Simulation summary

- MoCo2Pt intermetallic (I-4m2): DFT (r2SCAN) lattice parameter a 3.713 Å, lattice parameter c 7.574 Å, ρ_calc 13.01 g/cm3, average distance from each atom to its closest neighbor 2.625 Å, shortest interatomic distance d_min 2.625 Å
- Al2GaB2P3N2 (Imm2): DFT (r2SCAN) (remark: doubtful: the cell and its end members may not have kept one structure) ΔH_mix relative to GaAl2B2N5 (Imm2) and GaAl2B2P5 (Imm2) 427.0 meV atom⁻¹
- NbRu3 (P63/mmc), (0001) surface, 8.7 Å film: DFT (PBEsol) work function Φ 4.61 eV
- MgTeMoO6, Ta substituting for Mo in a sheet, 1 in 4: DFT (PBEsol) (remark: doubtful: the cell isn't fully relaxed) work function Φ 7.72 eV
- Ta3WMo intermetallic (C2/m), (010) face, 9.1 Å thin film: vdW-DF2 density of electronic states g(E) within roughly 0.2 eV on either side of the Fermi level 0.846 states/eV per atom
- Nb2CN (Cmc21), neutral N vacancy, 32-atom cell: DFT (r2SCAN) mean outward displacement of first-shell atoms from the defect site 0.048 Å, maximum change in position of a host atom 0.057 Å
- vanadium molybdenum boride (VMo3B4) (Pm): DFT (PBEsol) mean atomic volume 9.9 Å3/atom
- ZrSn4S2Se8 (Cm), sheet, 2 layers: r2SCAN+D3(BJ) average distance from each atom to its closest neighbor 2.659 Å, thickness between the outermost atoms 9.581 Å, avg. interlayer spacing 6.225 Å
- La2Ni3Au4 (Fmmm): MACE-MPA-0 (machine-learned potential) highest phonon frequency at q = 0 for the cell used in the calculation 171.1 cm^-1
- Ti4AgAl5 (P4/mmm): DFT (PBEsol) (remark: without LO-TO splitting) maximum zone-center phonon frequency (no LO-TO splitting) 310 cm^-1
- silver copper sulfide (AgCuS6) (P-1), V_S^{0} (next to 2 Cu and 1 S), supercell of 32 atoms: DFT (r2SCAN) density of electronic states g(E) within roughly 0.4 eV on either side of the Fermi level 0.312 states/eV per atom
- (101)-oriented MnTl2Cl2Br4 surface (I4/mmm), 11.4 Å thin film: r2SCAN+rVV10 (remark: doubtful: it includes the strain energy of another functional's geometry) surface energy γ 0.17 J/m^2